Simulation summary

## reaction Mo(CH2CHCH2)Cp(CO)2* → Mo(CH2CHCH2)(CO)2* + (Cp)* on Mo(110) precovered with 1.1 (Cp) per nm², 1.75 nm² surface supercell
rev-vdW-DF2 results
remark: this method missed its lab check on clean surfaces' barriers; it may split as it lands; the saddle has no imaginary mode on a rigid slab; a lower path may have been missed; DFT didn't follow the whole path
transition-state energy relative to the adsorbed reactant: 1.95 eV

## the reaction Ir(CH2CHCHCH2)(Cp)* → Ir(cyclo[CCHCHCHCH])(CH2CHCHCH2)* + H* on Ir(211)
RPBE//rev-vdW-DF2 results
transition-state energy relative to the adsorbed reactant: 0.35 eV
transition-state energy referenced to the vapor-phase reactant: -1.49 eV

## formation of cyclo[C(CH3)CH2CH2CH2CH2]* and H* from cyclo[CH(CH3)CH2CH2CH2CH2]* on the Rh(100) facet
RPBE//rev-vdW-DF2 results
remark: the reactant is unbound in this method, so this means little
transition-state energy relative to the adsorbed reactant: 1.03 eV

## the reaction CH3CH2OH* → CH3CHOH* + H* on Ru(0001) precovered with 1.3 dmbd per nm², 1.59 nm² cell, dmbd: 2,3-dimethylbutadiene
optB88-vdW//rev-vdW-DF2 results
remark: the same calculation in rev-vdW-DF2 missed its lab check on clean surfaces' barriers
transition-state energy relative to the adsorbed reactant: 0.84 eV
transition-state energy relative to the separately adsorbed products: 0.84 eV